Computed values

[PET-OMAD-S (machine-learned potential)] InGaSb2 (P3m1), at 4.5 GPa (remark: without LO-TO splitting): ω_max(Γ) = 222 cm^-1
[vdW-DF-C09] orthorhombic Ru₂Cl₃Br₃ (#38) (remark: without LO-TO splitting): ω_max(Γ) = 333 cm^-1
[SevenNet-l3i5 (machine-learned potential)] Ag5As (R32) (remark: without LO-TO splitting): ω_max(Γ) = 141 cm^-1
[rigid-ion Morse (force field)] monoclinic ZrGeSiO₆ (#3) (remark: without LO-TO splitting): ω_max(Γ) = 1073 cm^-1